TiPdZnAl in F-43m, (110) facet, 6.5 Å thick; DFT-PBEsol; surface energy γ 1.58 J/m²
Pd<sub>2</sub>AuIn in P4/mmm, neutral carbon interstitial defect, 32-atom simulation cell; HISS; D(E) averaged from about 0.4 eV below to about 0.4 eV above E<sub>F</sub> 0.264 states/eV per atom
Ga<sub>5</sub>PNAs<sub>2</sub>Sb in Cm; PET-OMAD-S (machine-learned potential); ΔE<sub>f</sub> -0.20 eV atom⁻¹
Ba2Ca7 in P-31m, (10-10) surface, 11.9 Å film; DFT (LDA); calculated E<sub>gap</sub> 0.00 eV
MoNiCu<sub>2</sub> in P4mm; DFT-PBEsol; D(E) averaged from about 0.2 eV below to about 0.2 eV above E<sub>F</sub> 0.684 states/eV per atom; average v<sub>F</sub> 3.638 10⁵ m/s; Hill shear modulus 87.19 GPa; Young's modulus (Voigt–Reuss–Hill average) 229.6 GPa; C11 357.4 GPa; C12 116.7 GPa
Ru<sub>5</sub>Ir<sub>4</sub> in I4/mmm, (100) facet, 16.1 Å thick; DFT-r2SCAN; D(E) averaged from about 0.2 eV below to about 0.2 eV above E<sub>F</sub> 1.077 states/eV per atom
Ca<sub>2</sub>Cr<sub>3</sub>O<sub>8</sub> in C2/m; DFT-PBEsol; cell volume per atom 11.5 Å³/atom
ZrMnGe2 in P4/nmm, V substituting for Mn, 1 in 8; DFT-r2SCAN (remark: doubtful); a-axis length 3.796 Å; lattice parameter c 9.602 Å; ⟨d<sub>NN</sub>⟩ (dopant site, 8-fold coordination) 2.612 Å